DFT results

* Ca7Ge4Cl28 [P-1]: derived from HSE06, and from the Bethe-Salpeter equation (on r²SCAN's bands, from G0W0's gap), with any spin-orbit correction first bright exciton energy with spin-orbit correction 5.03 eV
* SrZnO2 [Pnma]: derived from HSE06, and from the Bethe-Salpeter equation (on r²SCAN's bands, from G0W0's gap), with any spin-orbit correction first bright exciton energy with spin-orbit correction 4.14 eV